Relaxed structures from a DFT study of these cases:
- an O vacancy with added H near the interface of amorphous SiO2 on monolayer MoS2
- an O vacancy near the interface of amorphous SiO2 on monolayer MoS2

They can include metastable forms and reference structures, such as a clean host or a free molecule. Learned potentials proposed many of the starting structures, and made any amorphous part.

A periodic cell (H9Mo16O85S32Si41, charge +1), relaxed in r2SCAN+rVV10:
183
Lattice="12.6898 0 0 0 10.9897 0 0 0 22.2049" pbc="T T T"
S 2.281 2.682 1.563
S 5.466 2.677 1.554
S 8.64 2.669 1.561
S 11.808 2.674 1.575
S 0.7 5.421 1.577
S 3.872 5.419 1.568
S 7.052 5.421 1.563
S 10.233 5.417 1.572
S 2.298 8.159 1.597
S 5.465 8.165 1.568
S 8.64 8.177 1.574
S 11.806 8.16 1.572
S 0.701 10.919 1.567
S 3.872 10.916 1.553
S 7.05 10.913 1.561
S 10.221 10.911 1.566
Mo 0.706 1.756 3.128
Mo 3.877 1.763 3.105
Mo 7.048 1.757 3.115
Mo 10.221 1.754 3.125
Mo 2.291 4.506 3.131
Mo 5.462 4.503 3.118
Mo 8.638 4.5 3.118
Mo 11.808 4.502 3.137
Mo 0.701 7.249 3.136
Mo 3.884 7.244 3.131
Mo 7.057 7.252 3.123
Mo 10.219 7.251 3.128
Mo 2.291 10.008 3.124
Mo 5.46 10.006 3.117
Mo 8.632 9.998 3.127
Mo 11.811 9.996 3.123
S 2.299 2.669 4.676
S 5.461 2.671 4.671
S 8.629 2.672 4.674
S 11.807 2.663 4.69
S 0.703 5.419 4.696
S 3.883 5.414 4.686
S 7.051 5.416 4.675
S 10.211 5.416 4.676
S 2.297 8.173 4.685
S 5.47 8.168 4.671
S 8.632 8.167 4.687
S 11.804 8.168 4.688
S 0.705 10.915 4.684
S 3.872 10.937 4.659
S 7.041 10.921 4.678
S 10.222 10.907 4.667
H 4.718 8.979 6.835
H 11.657 6.627 7.062
O 4.596 9.79 7.342
O 9.988 1.245 7.444
H 10.031 0.262 7.575
H 10.317 8.727 7.602
O 10.607 3.89 7.697
O 10.913 6.59 7.675
H 1.111 2.822 7.784
O 9.739 9.473 7.812
O 7.206 9.894 7.997
Si 10.657 2.416 8.223
Si 5.675 10.149 8.479
Si 10.736 5.293 8.624
Si 8.437 9.193 8.766
O 5.459 0.707 8.875
O 3.227 2.113 8.948
Si 1.654 2.37 9.081
O 8.175 7.638 9.082
O 9.293 5.331 9.318
O 0.887 0.957 9.484
O 5.584 3.239 9.481
O 6.594 5.583 9.521
Si 4.692 1.905 9.614
O 11.385 2.259 9.596
O 11.987 5.093 9.606
Si 8.032 6.23 9.84
O 5.517 9.199 9.776
O 1.272 3.461 10.236
O 8.7 9.928 10.176
Si 5.548 4.625 10.311
O 4.055 5.217 10.253
O 11.197 10.776 10.332
Si 12.22 1.034 10.358
O 1.629 6.066 10.358
Si 0.566 4.876 10.603
O 3.589 7.738 10.756
Si 3.091 6.247 11.033
Si 4.54 8.986 11.033
O 9.193 1.334 11.11
Si 9.726 10.777 11.06
O 4.519 1.684 11.206
O 3.577 10.273 11.228
O 8.12 6.2 11.453
O 12.563 1.472 11.861
O 5.883 4.468 11.894
O 10.58 6.072 11.941
O 9.181 3.754 12.136
Si 3.837 0.582 12.169
O 0.147 4.98 12.176
O 5.494 8.796 12.332
O 7.022 2.229 12.361
Si 8.642 2.236 12.36
Si 9.175 5.377 12.362
O 0.819 10.089 12.45
O 3.054 5.969 12.635
O 9.81 10.192 12.563
O 2.424 1.177 12.673
O 12.625 7.617 12.678
Si 0.901 0.678 12.841
Si 11.925 6.168 12.838
Si 6.099 3.369 13.06
O 4.822 0.106 13.362
Si 0.749 8.793 13.425
Si 5.842 9.84 13.533
O 7.36 10.376 13.473
O 9.089 1.418 13.704
O 4.714 2.84 13.72
O 2.264 8.262 13.697
Si 8.894 10.78 13.794
O 8.936 5.643 13.92
Si 2.799 6.76 14.029
O 0.401 0.906 14.344
O 6.952 3.948 14.318
O 11.476 6.033 14.388
O 0.066 9.315 14.814
O 1.627 6.051 14.918
O 4.193 6.836 14.863
O 5.63 9.081 14.927
Si 9.989 6.105 15.055
Si 4.132 2.917 15.241
O 2.878 3.9 15.246
O 9.382 10.169 15.184
O 9.422 7.553 15.485
Si 0.302 10.769 15.514
O 3.659 1.461 15.741
Si 4.873 7.959 15.813
Si 6.85 3.729 15.926
Si 1.846 4.867 16.014
O 5.274 3.508 16.237
O 10.031 5.077 16.295
Si 9.286 8.962 16.26
O 1.709 10.744 16.298
O 7.672 2.398 16.385
O 11.83 0.253 16.485
O 0.556 3.977 16.474
O 3.712 8.695 16.665
O 7.474 4.967 16.771
Si 2.721 0.855 16.91
O 5.97 7.387 16.877
O 7.884 9.151 17.07
O 10.55 8.989 17.245
O 2.478 5.496 17.372
Si 8.947 4.959 17.496
O 9.656 1.129 17.565
O 1.903 2.034 17.646
Si 11.215 0.863 17.845
Si 8.435 2.144 17.808
Si 0.657 3.063 17.84
Si 6.705 8.408 17.93
O 3.649 0.069 17.967
Si 3.882 9.46 18.09
O 12.005 2.239 18.186
O 9.058 3.566 18.303
O 9.243 6.193 18.467
O 5.47 9.324 18.504
O 0.007 8.529 18.694
Si 11.191 9.13 18.721
H 6.852 0.87 18.789
O 7.414 1.633 18.95
O 1.047 4.07 19.047
Si 2.145 5.279 18.965
O 11.321 10.732 19.021
O 2.752 8.854 19.069
O 7.449 7.827 19.242
H 4.025 4.195 19.523
O 1.529 6.609 19.612
Si 8.932 7.266 19.638
Si 1.338 8.212 19.581
O 10.138 8.361 19.702
O 3.494 4.948 19.793
O 0.977 8.819 21.032
O 8.878 6.595 21.103
H 8.109 6.066 21.333
H 1.632 8.726 21.734

A periodic cell (H9Mo16O85S32Si41, charge +1), relaxed in r2SCAN+rVV10:
183
Lattice="12.6898 0 0 0 10.9897 0 0 0 22.2049" pbc="T T T"
S 0.692 0.07 1.54
S 3.866 0.074 1.531
S 7.044 0.072 1.538
S 10.214 0.066 1.548
S 2.279 2.825 1.534
S 5.46 2.819 1.531
S 8.634 2.817 1.54
S 11.801 2.822 1.537
S 0.695 5.569 1.544
S 3.867 5.562 1.534
S 7.051 5.562 1.536
S 5.459 8.314 1.535
S 8.635 8.327 1.548
S 11.792 8.309 1.549
S 10.226 5.563 1.553
S 2.285 8.312 1.562
Mo 0.698 1.903 3.093
Mo 3.87 1.908 3.084
Mo 7.044 1.904 3.094
Mo 10.219 1.905 3.097
Mo 5.456 4.649 3.088
Mo 8.635 4.646 3.099
Mo 11.804 4.649 3.103
Mo 2.285 4.652 3.098
Mo 0.692 7.396 3.105
Mo 3.874 7.389 3.092
Mo 7.051 7.396 3.088
Mo 10.212 7.397 3.106
Mo 8.62 10.143 3.106
Mo 11.805 10.141 3.103
Mo 2.284 10.155 3.098
Mo 5.453 10.152 3.091
S 3.868 0.088 4.642
S 10.209 0.067 4.645
S 2.286 2.817 4.648
S 5.454 2.821 4.646
S 11.808 2.82 4.647
S 7.043 5.564 4.647
S 5.462 8.307 4.631
S 0.701 0.076 4.657
S 7.031 0.077 4.655
S 8.63 2.816 4.656
S 0.698 5.566 4.663
S 3.875 5.562 4.651
S 10.213 5.562 4.659
S 2.289 8.316 4.652
S 8.618 8.307 4.657
S 11.798 8.311 4.665
H 4.634 8.871 6.721
H 10.873 0.588 6.815
H 11.879 6.544 7.234
O 11.346 1.188 7.408
O 4.477 9.564 7.374
O 10.922 3.85 7.746
H 10.257 8.188 7.681
O 9.703 8.986 7.676
O 11.138 6.526 7.849
O 7.144 9.605 7.8
H 9.101 2.131 8.242
Si 10.557 2.336 8.226
Si 5.671 9.956 8.373
Si 8.402 8.973 8.62
O 5.468 0.547 8.722
Si 10.89 5.159 8.702
O 8.077 7.494 9.183
O 9.407 5.251 9.342
O 3.218 1.857 9.414
O 5.625 3.045 9.511
O 6.672 5.351 9.537
Si 4.836 1.669 9.656
O 11.195 2.257 9.745
O 0.775 0.889 9.771
O 12.05 4.987 9.824
O 5.587 9.126 9.765
Si 8.094 6.052 9.864
O 8.585 9.917 9.921
O 4.079 5.012 10.237
Si 1.899 1.912 10.295
Si 5.59 4.451 10.316
Si 11.956 1.023 10.413
O 11.055 10.681 10.424
O 1.691 5.939 10.488
O 1.332 3.353 10.641
O 3.755 7.528 10.745
Si 0.593 4.804 10.822
Si 4.61 8.84 10.99
Si 9.511 10.663 10.97
O 9.003 1.217 11.11
Si 3.19 6.071 11.066
O 3.538 10.069 11.119
O 4.874 1.313 11.251
O 8.151 6 11.486
O 2.315 1.205 11.938
O 5.841 4.353 11.918
Si 3.849 0.366 12.026
O 12.348 1.357 11.989
O 10.614 6.013 12.041
O 9.3 3.623 12.186
Si 8.67 2.145 12.399
O 0.201 4.977 12.396
Si 9.236 5.244 12.407
O 5.493 8.795 12.351
O 0.94 10.013 12.396
O 9.428 9.977 12.441
O 7.068 2.233 12.551
Si 0.862 0.593 12.72
O 3.195 5.832 12.68
O 12.611 7.61 12.743
Si 11.925 6.162 12.971
Si 6.094 3.356 13.159
Si 0.842 8.736 13.412
O 4.44 10.91 13.445
O 2.341 8.152 13.629
Si 5.681 9.814 13.605
O 7.115 10.535 13.592
O 9.159 1.266 13.691
Si 8.731 10.675 13.746
O 4.728 2.734 13.796
O 8.976 5.481 13.969
Si 2.853 6.655 14.035
O 0.898 0.862 14.286
O 6.839 4.073 14.407
O 11.459 6.082 14.519
O 0.228 9.345 14.788
O 1.64 5.995 14.905
O 4.189 6.757 14.951
O 5.546 9.024 14.978
Si 9.952 6.005 15.139
O 9.262 9.98 15.077
Si 4.145 2.866 15.319
O 2.898 3.857 15.259
Si 0.473 10.79 15.485
O 9.265 7.391 15.595
O 3.67 1.419 15.84
Si 4.843 7.894 15.898
Si 6.819 3.748 15.999
Si 1.855 4.823 16.018
O 11.877 0.359 16.236
Si 9.232 8.867 16.241
O 7.659 2.394 16.337
O 5.253 3.478 16.336
O 10.024 4.961 16.366
O 0.576 3.914 16.452
O 1.723 10.729 16.482
O 3.701 8.642 16.766
O 7.469 4.934 16.894
O 5.976 7.341 16.924
Si 2.764 0.844 17.048
O 10.594 8.956 17.091
O 7.887 9.126 17.131
O 9.681 1.074 17.374
O 2.457 5.462 17.383
Si 8.959 4.855 17.586
Si 11.243 0.839 17.657
O 1.951 2.047 17.748
Si 8.442 2.037 17.73
Si 0.656 3.042 17.845
Si 6.722 8.349 17.982
O 3.708 0.041 18.073
O 12.003 2.2 18.103
Si 3.902 9.42 18.185
O 9.041 3.427 18.334
H 6.903 0.648 18.639
O 9.305 6.051 18.585
O 0.045 8.469 18.582
Si 11.235 9.087 18.574
O 5.492 9.257 18.578
O 7.451 1.411 18.837
O 11.395 10.695 18.809
O 0.971 4.078 19.043
Si 2.113 5.248 18.979
O 2.756 8.846 19.159
O 7.491 7.727 19.252
H 3.926 4.071 19.585
O 1.535 6.592 19.626
Si 1.315 8.189 19.573
O 10.173 8.354 19.566
Si 8.996 7.229 19.651
O 3.446 4.871 19.807
O 0.837 8.805 20.982
O 8.995 6.698 21.166
H 8.234 6.199 21.48
H 1.444 8.76 21.732

A periodic cell (H9Mo16O85S32Si41, net moment 1 μB), relaxed in r2SCAN+rVV10:
183
Lattice="12.6898 0 0 0 10.9897 0 0 0 22.2049" pbc="T T T"
S 10.334 0.148 1.522
S 0.811 0.151 1.503
S 3.989 0.154 1.492
S 7.17 0.154 1.507
S 2.4 2.901 1.496
S 5.587 2.895 1.498
S 8.758 2.901 1.517
S 11.921 2.902 1.508
S 0.814 5.647 1.508
S 3.991 5.636 1.49
S 7.179 5.639 1.513
S 10.351 5.642 1.537
S 2.399 8.395 1.517
S 5.586 8.394 1.5
S 8.758 8.406 1.521
S 11.906 8.389 1.523
Mo 3.992 1.987 3.043
Mo 3.99 7.467 3.042
Mo 5.574 10.235 3.049
Mo 0.819 1.98 3.055
Mo 7.164 1.981 3.062
Mo 10.342 1.988 3.067
Mo 2.406 4.73 3.053
Mo 5.577 4.724 3.05
Mo 8.758 4.724 3.078
Mo 11.933 4.725 3.073
Mo 0.811 7.474 3.067
Mo 7.174 7.475 3.057
Mo 10.332 7.481 3.079
Mo 2.403 10.235 3.054
Mo 8.736 10.222 3.075
Mo 11.929 10.222 3.069
S 10.334 0.146 4.606
S 0.828 0.155 4.615
S 3.988 0.167 4.596
S 7.148 0.155 4.619
S 2.409 2.898 4.603
S 5.573 2.899 4.607
S 8.751 2.89 4.625
S 11.937 2.895 4.615
S 0.831 5.645 4.62
S 3.994 5.644 4.6
S 7.159 5.643 4.612
S 10.348 5.645 4.627
S 2.411 8.395 4.602
S 5.574 8.388 4.583
S 8.738 8.389 4.625
S 11.925 8.394 4.63
H 4.715 8.982 6.556
H 10.982 0.652 6.675
H 11.022 6.282 6.823
O 4.491 9.5 7.345
O 11.353 1.134 7.432
O 10.821 3.794 7.744
O 11.05 6.438 7.784
H 10.29 8.186 7.77
O 9.718 8.971 7.771
O 7.148 9.591 7.837
H 9.063 2.014 8.23
Si 10.512 2.265 8.209
Si 5.652 9.917 8.359
O 5.433 0.507 8.734
Si 10.803 5.108 8.684
Si 8.387 8.935 8.662
O 8.045 7.445 9.191
O 3.178 1.827 9.417
O 9.34 5.17 9.394
O 5.582 3.011 9.529
O 6.605 5.329 9.561
Si 4.796 1.63 9.657
O 11.147 2.208 9.736
O 0.736 0.845 9.774
O 11.98 4.985 9.801
O 5.528 9.087 9.751
Si 8.039 6.008 9.88
O 8.535 9.844 9.998
Si 1.85 1.885 10.283
Si 5.532 4.416 10.334
O 4.015 4.962 10.262
Si 11.913 0.98 10.406
O 11.017 10.635 10.44
O 1.637 5.913 10.484
O 1.264 3.324 10.611
Si 0.527 4.781 10.789
O 3.715 7.486 10.77
Si 4.566 8.805 10.984
Si 9.481 10.621 11.004
O 8.976 1.178 11.133
Si 3.13 6.034 11.076
O 3.488 10.03 11.125
O 4.828 1.274 11.255
O 8.086 5.972 11.507
O 2.27 1.179 11.937
O 5.785 4.32 11.938
Si 3.8 0.331 12.025
O 12.304 1.324 11.984
O 10.556 5.999 12.04
O 9.253 3.598 12.2
O 5.461 8.774 12.34
Si 8.627 2.118 12.408
O 0.139 4.946 12.369
Si 9.183 5.221 12.414
O 0.905 9.984 12.401
O 7.023 2.198 12.537
O 9.421 9.96 12.488
Si 0.819 0.566 12.717
O 3.119 5.795 12.692
O 12.572 7.582 12.737
Si 11.878 6.135 12.954
Si 6.055 3.316 13.169
Si 0.797 8.707 13.417
O 4.397 10.876 13.446
Si 5.645 9.786 13.599
O 7.079 10.511 13.592
O 9.105 1.255 13.715
O 2.291 8.119 13.651
O 4.692 2.699 13.817
Si 8.692 10.661 13.773
O 8.939 5.458 13.98
Si 2.807 6.622 14.052
O 0.852 0.838 14.283
O 6.824 4.016 14.411
O 11.428 6.052 14.507
O 0.172 9.324 14.786
O 1.613 5.964 14.948
O 4.162 6.724 14.941
O 5.52 8.987 14.969
Si 9.926 5.984 15.139
O 9.209 9.975 15.113
Si 4.118 2.837 15.344
O 2.865 3.822 15.29
Si 0.44 10.765 15.487
O 9.25 7.379 15.586
O 3.655 1.388 15.871
Si 4.819 7.858 15.892
Si 6.797 3.713 16.01
Si 1.836 4.793 16.062
O 11.861 0.343 16.259
O 5.231 3.461 16.342
Si 9.2 8.843 16.259
O 7.621 2.354 16.367
O 10.009 4.943 16.365
O 0.552 3.892 16.494
O 1.708 10.685 16.457
O 3.674 8.603 16.755
O 7.458 4.905 16.884
O 5.95 7.303 16.916
Si 2.732 0.799 17.061
O 10.566 8.937 17.1
O 7.855 9.079 17.151
O 9.657 1.049 17.387
O 2.446 5.429 17.424
Si 8.943 4.833 17.587
Si 11.217 0.815 17.68
O 1.895 1.984 17.754
Si 8.42 2.011 17.755
Si 0.63 3.005 17.881
Si 6.687 8.3 17.995
O 11.965 2.179 18.132
O 3.661 10.971 18.086
Si 3.863 9.362 18.187
O 9.032 3.406 18.333
O 9.284 6.039 18.571
O 0.006 8.435 18.592
Si 11.199 9.059 18.59
O 5.451 9.201 18.583
H 6.819 0.698 18.686
O 11.367 10.666 18.825
O 7.456 1.388 18.881
Si 2.089 5.215 19.015
O 0.958 4.033 19.08
O 2.722 8.761 19.145
O 7.448 7.676 19.265
Si 1.271 8.146 19.591
O 10.126 8.33 19.568
O 3.472 4.801 19.73
O 1.454 6.543 19.654
Si 8.961 7.192 19.666
H 3.53 4.795 20.69
O 0.817 8.8 20.982
O 8.987 6.641 21.163
H 8.217 6.228 21.571
H 1.406 8.758 21.75

A periodic cell (H9Mo16O85S32Si41, net moment 1 μB), relaxed in r2SCAN+rVV10:
183
Lattice="12.6898 0 0 0 10.9897 0 0 0 22.2049" pbc="T T T"
S 1.553 2.5 1.675
S 4.724 2.501 1.673
S 7.899 2.503 1.67
S 11.074 2.501 1.672
S 3.141 5.244 1.682
S 6.317 5.245 1.679
S 9.486 5.242 1.687
S 12.657 5.244 1.68
S 1.564 7.985 1.71
S 4.726 7.989 1.686
S 7.898 7.994 1.68
S 11.072 7.993 1.673
S 3.139 10.738 1.676
S 6.311 10.738 1.672
S 9.486 10.739 1.672
S 12.66 10.739 1.675
Mo 3.141 1.581 3.229
Mo 6.314 1.584 3.224
Mo 9.484 1.585 3.223
Mo 12.658 1.58 3.231
Mo 1.556 4.328 3.237
Mo 4.728 4.327 3.235
Mo 7.901 4.328 3.238
Mo 11.072 4.33 3.237
Mo 3.146 7.066 3.248
Mo 6.321 7.075 3.237
Mo 9.486 7.08 3.234
Mo 12.654 7.074 3.236
Mo 1.555 9.831 3.241
Mo 4.727 9.829 3.236
Mo 7.899 9.825 3.232
Mo 11.075 9.827 3.232
S 1.553 2.492 4.788
S 4.729 2.493 4.789
S 7.897 2.494 4.788
S 11.071 2.493 4.777
S 3.143 5.233 4.8
S 6.316 5.242 4.794
S 9.484 5.248 4.796
S 12.659 5.244 4.796
S 1.552 7.992 4.799
S 4.734 7.988 4.785
S 7.903 7.996 4.795
S 11.072 7.999 4.781
S 3.141 10.747 4.791
S 9.483 10.748 4.784
S 12.654 10.744 4.798
S 6.317 10.75 4.778
H 4.769 8.931 7.005
H 9.562 0.978 7.138
H 12.134 6.751 7.322
O 4.799 9.816 7.383
O 11.031 4.017 7.633
H 10.483 8.309 7.628
O 9.944 9.119 7.607
O 9.682 1.67 7.798
H 1.494 2.995 7.799
O 11.287 6.667 7.772
Si 11.132 2.41 7.901
O 7.464 9.857 7.871
Si 5.975 10.18 8.427
Si 11.064 5.291 8.634
Si 8.711 9.152 8.645
O 5.788 0.754 8.768
O 3.545 2.148 8.945
Si 1.972 2.453 9.079
O 8.344 7.67 9.164
O 9.607 5.393 9.311
O 1.201 1.045 9.442
O 11.651 2.338 9.463
O 5.904 3.252 9.459
O 6.893 5.583 9.526
Si 5.019 1.915 9.564
O 12.284 5.147 9.681
O 5.859 9.29 9.771
Si 8.33 6.234 9.855
O 9.026 10.01 9.971
Si 12.466 1.16 10.224
O 4.34 5.205 10.223
O 11.515 10.839 10.249
O 1.622 3.521 10.273
Si 5.843 4.629 10.29
O 1.929 6.121 10.369
Si 0.875 4.915 10.629
O 3.951 7.739 10.651
Si 10.023 10.83 10.903
O 9.46 1.364 11.05
Si 3.411 6.274 10.989
Si 4.852 9.009 10.986
O 4.887 1.64 11.154
O 3.848 10.26 11.194
O 8.419 6.176 11.474
O 0.134 1.537 11.766
O 6.153 4.489 11.88
O 10.893 6.105 11.975
Si 4.121 0.588 12.102
O 9.523 3.763 12.141
O 0.487 5.034 12.218
Si 8.964 2.25 12.311
O 5.768 8.807 12.312
O 7.343 2.276 12.375
Si 9.499 5.378 12.367
O 1.102 10.142 12.382
O 10.061 10.185 12.403
O 2.711 1.229 12.548
O 3.405 6.049 12.603
Si 1.176 0.747 12.715
O 0.231 7.666 12.688
Si 12.242 6.209 12.858
Si 6.405 3.408 13.046
O 5.076 0.12 13.329
Si 1.052 8.868 13.376
O 7.64 10.42 13.392
Si 6.129 9.88 13.481
O 9.422 1.407 13.64
O 2.574 8.342 13.647
O 5.024 2.867 13.71
Si 9.198 10.775 13.658
O 9.267 5.622 13.936
Si 3.115 6.845 13.982
O 0.738 0.987 14.246
O 7.225 4.034 14.306
O 11.797 6.075 14.417
O 4.494 6.917 14.848
O 0.384 9.406 14.768
O 1.941 6.133 14.869
O 5.959 9.143 14.897
O 9.697 10.137 15.04
Si 10.304 6.11 15.066
Si 4.434 2.979 15.22
O 3.195 3.983 15.219
Si 0.599 10.878 15.428
O 9.701 7.542 15.507
O 3.94 1.534 15.728
Si 5.186 8.04 15.783
Si 7.14 3.8 15.907
Si 2.152 4.952 15.963
O 5.566 3.568 16.232
Si 9.603 9.002 16.179
O 7.962 2.464 16.35
O 10.343 5.102 16.33
O 1.964 10.853 16.29
O 12.096 0.39 16.355
O 0.861 4.06 16.415
O 4.029 8.797 16.628
O 7.771 5.027 16.768
Si 2.996 0.944 16.896
O 6.278 7.473 16.859
O 8.215 9.236 17.011
O 10.893 9.075 17.132
O 2.759 5.59 17.334
O 9.939 1.182 17.522
Si 9.236 4.997 17.51
O 2.199 2.136 17.639
Si 11.512 0.95 17.746
Si 8.709 2.181 17.773
Si 0.94 3.159 17.787
Si 7.034 8.51 17.88
O 3.926 0.155 17.953
O 12.283 2.334 18.107
Si 4.202 9.553 18.054
O 9.314 3.595 18.311
O 5.801 9.441 18.448
O 9.527 6.208 18.513
O 0.364 8.611 18.578
Si 11.544 9.211 18.603
H 7.112 0.88 18.695
O 7.68 1.63 18.89
Si 2.425 5.362 18.923
O 11.679 10.81 18.907
O 1.299 4.177 18.995
O 3.092 8.916 19.038
O 7.788 7.941 19.192
H 4.297 4.248 19.436
Si 1.658 8.299 19.524
O 1.839 6.694 19.599
Si 9.267 7.376 19.602
O 10.492 8.448 19.586
O 3.769 4.99 19.741
O 1.247 8.941 20.944
O 9.241 6.83 21.118
H 8.537 6.231 21.375
H 1.669 8.634 21.754

A periodic cell (H9Mo16O85S32Si41, charge -1), relaxed in r2SCAN+rVV10:
183
Lattice="12.6898 0 0 0 10.9897 0 0 0 22.2049" pbc="T T T"
S 1.562 2.567 1.749
S 4.745 2.568 1.73
S 7.938 2.566 1.736
S 11.104 2.559 1.712
S 3.157 5.306 1.736
S 6.343 5.303 1.725
S 9.528 5.298 1.745
S 12.669 5.305 1.746
S 4.748 8.056 1.729
S 7.932 8.058 1.722
S 11.102 8.074 1.729
S 3.16 10.813 1.729
S 6.335 10.81 1.72
S 9.516 10.828 1.74
S 12.677 10.827 1.746
S 1.587 8.065 1.757
Mo 3.165 1.646 3.289
Mo 6.335 1.648 3.278
Mo 9.541 1.673 3.3
Mo 12.651 1.662 3.317
Mo 1.575 4.399 3.301
Mo 4.753 4.398 3.288
Mo 7.929 4.399 3.291
Mo 11.094 4.358 3.297
Mo 3.167 7.135 3.293
Mo 6.347 7.136 3.274
Mo 9.519 7.149 3.284
Mo 12.681 7.154 3.285
Mo 1.582 9.906 3.295
Mo 4.75 9.897 3.28
Mo 7.919 9.89 3.275
Mo 11.099 9.902 3.298
S 4.754 2.564 4.844
S 7.913 2.571 4.85
S 6.342 5.315 4.843
S 4.761 8.051 4.822
S 7.926 8.057 4.837
S 11.101 8.065 4.833
S 3.168 10.812 4.846
S 6.341 10.811 4.826
S 9.499 10.811 4.849
S 11.107 2.543 4.909
S 1.578 2.565 4.861
S 3.168 5.307 4.852
S 9.508 5.317 4.853
S 12.678 5.321 4.857
S 1.579 8.064 4.851
S 12.675 10.815 4.877
H 4.769 8.984 6.927
H 11.9 6.553 7.047
H 9.278 1.182 7.145
O 4.77 9.81 7.426
O 11.039 3.983 7.584
O 9.956 9.06 7.624
Si 11.128 2.323 7.707
H 10.496 8.25 7.659
H 1.508 2.949 7.772
O 11.283 6.613 7.787
O 9.595 1.72 7.877
O 7.45 9.789 7.865
Si 5.976 10.138 8.44
Si 11.056 5.213 8.612
Si 8.713 9.111 8.64
O 5.819 0.71 8.816
O 3.558 2.102 8.916
Si 1.978 2.398 9.046
O 8.361 7.637 9.194
O 11.688 2.255 9.303
O 9.613 5.335 9.335
O 1.238 0.976 9.419
O 5.899 3.225 9.448
O 6.9 5.556 9.515
Si 5.02 1.884 9.558
O 12.257 5.068 9.691
O 5.858 9.241 9.785
Si 8.344 6.189 9.856
O 8.995 10.002 9.955
Si 12.459 1.111 10.122
O 4.341 5.2 10.186
O 11.508 10.785 10.211
O 1.636 3.467 10.251
Si 5.838 4.609 10.264
O 1.911 6.068 10.348
Si 0.865 4.849 10.604
O 3.905 7.725 10.651
Si 10.02 10.809 10.865
O 9.478 1.348 11.034
Si 3.39 6.243 10.958
Si 4.827 8.982 10.98
O 4.856 1.643 11.155
O 3.839 10.248 11.174
O 8.412 6.129 11.482
O 0.109 1.499 11.681
O 6.13 4.471 11.859
O 10.895 6.077 11.97
Si 4.095 0.575 12.087
O 9.54 3.73 12.152
O 0.49 4.979 12.204
Si 8.969 2.222 12.291
O 7.345 2.264 12.347
O 5.723 8.776 12.324
O 1.09 10.104 12.337
Si 9.507 5.345 12.365
O 10.04 10.157 12.369
O 2.678 1.195 12.545
Si 1.131 0.717 12.649
O 3.395 6.007 12.574
O 0.244 7.619 12.653
Si 12.254 6.164 12.835
Si 6.407 3.395 13.018
O 5.057 0.11 13.313
Si 1.05 8.833 13.332
O 7.617 10.376 13.392
Si 6.096 9.861 13.476
O 9.4 1.37 13.625
O 2.573 8.311 13.617
Si 9.182 10.738 13.627
O 5.037 2.852 13.704
O 9.287 5.588 13.94
Si 3.111 6.811 13.946
O 0.647 0.953 14.172
O 7.231 4.036 14.271
O 11.817 6.05 14.403
O 0.376 9.367 14.724
O 1.943 6.099 14.843
O 4.49 6.881 14.811
O 5.9 9.146 14.902
O 9.702 10.105 15.006
Si 10.328 6.087 15.06
Si 4.458 2.976 15.213
O 3.184 3.936 15.204
Si 0.601 10.848 15.363
O 9.715 7.517 15.497
O 4.019 1.527 15.753
Si 5.157 8.004 15.763
Si 7.155 3.814 15.873
Si 2.149 4.921 15.94
O 2.02 10.836 16.134
O 5.578 3.615 16.208
Si 9.592 8.982 16.154
O 7.952 2.459 16.305
O 10.378 5.095 16.337
O 12.155 0.336 16.369
O 0.853 4.036 16.392
O 3.985 8.711 16.631
O 7.807 5.024 16.74
Si 3.007 0.903 16.841
O 6.267 7.438 16.822
O 8.185 9.22 16.954
O 10.863 9.07 17.13
O 2.759 5.555 17.309
O 9.949 1.162 17.423
Si 9.259 4.973 17.506
O 2.167 2.069 17.576
Si 11.511 0.924 17.719
Si 8.716 2.15 17.713
Si 0.936 3.118 17.753
Si 7.018 8.485 17.837
O 3.879 0.09 17.925
Si 4.166 9.491 18.044
O 12.268 2.314 18.08
O 9.323 3.553 18.273
O 5.774 9.399 18.413
O 9.545 6.162 18.536
H 7.134 0.819 18.621
O 0.334 8.617 18.577
Si 11.508 9.202 18.605
O 7.702 1.565 18.826
Si 2.414 5.334 18.897
O 11.63 10.804 18.904
O 1.327 4.116 18.967
O 3.062 8.869 19.044
O 7.786 7.931 19.14
H 4.318 4.288 19.476
O 1.773 6.653 19.545
Si 1.619 8.262 19.525
Si 9.239 7.338 19.6
O 10.457 8.432 19.58
O 3.759 5.023 19.735
O 1.212 8.875 20.953
O 9.117 6.683 21.058
H 8.827 7.208 21.812
H 1.592 8.556 21.781
